Calculated properties

formula  symmetry  functional  density of states within about 0.4 eV of the Fermi level [states/eV per atom]  spin polarisation near the Fermi level [%]  largest spin moment on one atom [μB]
CrMnRu2  No. 12  DFT (LDA)  1.372  39.73  2.779